Calculated properties

* monoclinic KGe₃₀MoTe₈Se₂₄ [Cm, no. 8]: r²SCAN+rVV10 bulk modulus 36 GPa
* monoclinic TiWO₅ [C2/m, no. 12]: r²SCAN+U bulk modulus 158 GPa
* Sn13Ge4 [Fd-3m]: r2SCAN meta-GGA bulk modulus 42 GPa
* monoclinic La₂LuZr₄S₁₀ [Cm, no. 8]: r2SCAN meta-GGA bulk modulus 87 GPa
* T2-MgAl2C2 [P-3m1]: r2SCAN meta-GGA bulk modulus 144 GPa
* cubic NiRe₂O₈ [P2₁3, no. 198]: r²SCAN+U bulk modulus 54 GPa
* monoclinic Sr₅Bi₂Te₂ [P2₁, no. 4]: r²SCAN+rVV10 bulk modulus 33 GPa
* cubic Ir₇Cu [Fm3̄m, no. 225]: r2SCAN meta-GGA bulk modulus 346 GPa